DFT results

r2SCAN predicts that monoclinic Ca3Cd(O2)4 (P2) has a formation energy of -1.75 eV/atom.
r2SCAN+rVV10 gives a tetragonal RbCuTe(0 0 1) slab (P4/nmm) a semilocal ionisation energy of 1.60 eV and a semilocal electron affinity of 0.84 eV.